formula & system & theory & remark & shortest edge of the pseudocubic cell [Å] & middle edge of the pseudocubic cell [Å] & longest edge of the pseudocubic cell [Å] \\
\hline
Sn-doped monoclinic Hf$_{0.5}$Zr$_{0.5}$O$_2$ (P21/c) with 6.25% of cation sites doped and uncompensated O vacancies on 1.56% of O sites & stress-free, Hf$_{15}$Zr$_{15}$Sn$_2$O$_{63}$ SQS supercell, one configuration & r2SCAN meta-GGA & not checked against measurements & 5.122 & 5.205 & 5.317 \\
Mg-doped m-ZrO$_2$ (P21/c), 3.12 cat% Mg, with 1.56% compensating O vacancies & on a (001) polar-phase template at -1% epitaxial strain, in its own energetically favored orientation, one Zr$_{31}$MgO$_{63}$ quasirandom configuration & r2SCAN meta-GGA & not checked against measurements & 5.019 & 5.224 & 5.359 \\
monoclinic (P21/c) ZrO2 with Gd on 12.5% of the cation sites and F on 6.25% of the anion sites & stress-free, one quasi-random Zr28Gd4O60F4 cell & r2SCAN meta-GGA & not checked against measurements & 5.225 & 5.252 & 5.387 \\
monoclinic (P21/c) Hf0.5Zr0.5O2 with Be on 9.38% of the cation sites and compensating vacancies on 4.69% of the O sites & stress-free, one quasi-random Zr15Hf14Be3O61 cell & GGA-PBEsol & not checked against measurements & 5.121 & 5.159 & 5.295 \\
tetragonal (P42/nmc) ZrO2 with Al on 9.38% of the cation sites and V on 9.38% of the cation sites & stress-free, one quasi-random Zr26Al3V3O64 cell & HSE06 hybrid DFT & not checked against measurements; the tetragonal cell is distorted, and is tetragonal only on average & 5.017 & 5.025 & 5.301 \\
monoclinic (P21/c) ZrO2 with Sc on 6.25% of the cation sites and Nb on 6.25% of the cation sites & stress-free, one quasi-random Zr28Sc2Nb2O64 cell & r²SCAN+rVV10 & not checked against measurements & 5.111 & 5.216 & 5.276 \\
Pbcn-phase HfO$_2$ & in-plane cell vectors of the polar phase's (011) plane scaled by +2% biaxial strain, own orientation of lowest energy & r²SCAN+rVV10 & not checked against measurements & 4.827 & 5.336 & 5.614 \\
6.25 cat.% Gd + 6.25 cat.% Sc co-doped tetragonal Hf$_{0.5}$Zr$_{0.5}$O$_2$ (P42/nmc) with compensating O vacancies on 3.12% of O sites & stress-free, Hf$_{14}$Zr$_{14}$Gd$_2$Sc$_2$O$_{62}$ SQS supercell, one configuration & GGA-PBEsol & not checked against measurements & 5.083 & 5.083 & 5.139 \\
antipolar orthorhombic (Pbca) ZrO$_2$ doped with 6.25 cat.% Y, charge-compensated by oxygen vacancies on 1.56% of the O sites & on a (001) polar-phase template at -1% epitaxial strain, in its own energetically favored orientation, one Zr$_{30}$Y$_2$O$_{63}$ quasirandom configuration & r2SCAN meta-GGA & not checked against measurements & 5.037 & 5.149 & 5.243 \\
monoclinic P21/c ZrO$_2$ doped with 3.12% Te on the cation sites & stress-free, Zr$_{31}$TeO$_{64}$ SQS supercell, one configuration & r2SCAN meta-GGA & not checked against measurements & 5.164 & 5.227 & 5.346 \\
tetragonal polymorph of ZrO$_2$ (P42/nmc) with 3.12% of its cation sites taken by In and 3.12% by Ta & stress-free, Zr$_{30}$InTaO$_{64}$ SQS supercell, one configuration & r²SCAN+rVV10 & not checked against measurements & 5.080 & 5.081 & 5.211 \\
C-substituted Hf$_{0.5}$Zr$_{0.5}$O$_2$ with the tetragonal P42/nmc structure and an C cation fraction of 3.12% & stress-free, Zr$_{16}$Hf$_{15}$CO$_{64}$ SQS supercell, one configuration & DFT-LDA & not checked against measurements; the tetragonal cell is distorted, and is tetragonal only on average & 5.025 & 5.031 & 5.105 \\
Al-doped m-ZrO$_2$ (P21/c), 18.8 cat% Al, with 4.69% compensating O vacancies & stress-free, Zr$_{26}$Al$_6$O$_{61}$ SQS supercell, one configuration & HSE06 hybrid DFT & not checked against measurements & 5.072 & 5.129 & 5.252 \\
antipolar o-ZrO$_2$ (Pbca) with 6.25% of cation sites occupied by Y and 6.25% by Nb & on a (001) polar-phase template at 0% epitaxial strain, in its own energetically favored orientation, one Zr$_{28}$Y$_2$Nb$_2$O$_{64}$ quasirandom configuration & DFT-LDA & not checked against measurements & 4.997 & 5.023 & 5.217 \\
antipolar orthorhombic (Pbca) HfO$_2$ doped with 6.25 cat.% Sm, charge-compensated by oxygen vacancies on 1.56% of the O sites & stress-free, Hf$_{30}$Sm$_2$O$_{63}$ SQS supercell, one configuration & r²SCAN+rVV10 & not checked against measurements & 5.031 & 5.079 & 5.241 \\
non-polar orthorhombic (Pbcn) Hf0.5Zr0.5O2 with S on 3.12% of the anion sites & stress-free, one quasi-random Hf16Zr16O62S2 cell & r2SCAN meta-GGA & not checked against measurements & 4.991 & 5.249 & 5.745 \\
orthorhombic ZrO$_2$ (Pbcn, nonpolar) doped with 12.5 cation% Sc and 6.25 anion% F & stress-free, Zr$_{28}$Sc$_4$O$_{60}$F$_4$ SQS supercell, one configuration & r2SCAN meta-GGA & not checked against measurements & 4.980 & 5.238 & 5.721 \\
Ca-doped m-ZrO$_2$ (P21/c), 3.12 cat% Ca, with 1.56% compensating O vacancies & on a (001) polar-phase template at +1% epitaxial strain, in its own energetically favored orientation, one Zr$_{31}$CaO$_{63}$ quasirandom configuration & GGA-PBEsol & not checked against measurements & 5.105 & 5.259 & 5.312 \\
Hf$_{0.5}$Zr$_{0.5}$O$_2$ in the tetragonal P42/nmc structure with Ga replacing 6.25% of the cations, charge-balanced by vacancies on 1.56% of the O sites & on a (001) polar-phase template at -2% epitaxial strain, in its own energetically favored orientation, one Hf$_{15}$Zr$_{15}$Ga$_2$O$_{63}$ quasirandom configuration & r2SCAN meta-GGA & not checked against measurements; the tetragonal cell is distorted, and is tetragonal only on average & 4.937 & 5.158 & 5.241 \\
monoclinic (P21/c) HfO2 with La on 3.12% of the cation sites and F on 1.56% of the anion sites & stress-free, one quasi-random Hf31LaO63F cell & GGA-PBEsol & not checked against measurements & 5.122 & 5.193 & 5.287 \\
Ti-substituted HfO$_2$ with the tetragonal P42/nmc structure and an Ti cation fraction of 6.25% & stress-free, Hf$_{30}$Ti$_2$O$_{64}$ SQS supercell, one configuration & r2SCAN meta-GGA & not checked against measurements; the tetragonal cell is distorted, and is tetragonal only on average & 5.057 & 5.058 & 5.211 \\
monoclinic (P21/c) Hf0.5Zr0.5O2 with Ca on 3.12% of the cation sites and compensating vacancies on 1.56% of the O sites & clamped to the polar phase's (111) plane at +1% biaxial strain, in its own lowest orientation, one quasi-random Zr16Hf15CaO63 cell & r²SCAN+rVV10 & not checked against measurements & 4.943 & 5.096 & 5.304 \\
Mg-doped m-ZrO$_2$ (P21/c), 6.25 cat% Mg, with 3.12% compensating O vacancies & stress-free, Zr$_{30}$Mg$_2$O$_{62}$ SQS supercell, one configuration & GGA-PBEsol & not checked against measurements & 5.136 & 5.177 & 5.298 \\
monoclinic (P21/c) ZrO2 with B on 12.5% of the cation sites and compensating vacancies on 3.12% of the O sites & stress-free, one quasi-random Zr28B4O62 cell & DFT-LDA & not checked against measurements & 5.097 & 5.129 & 5.245 \\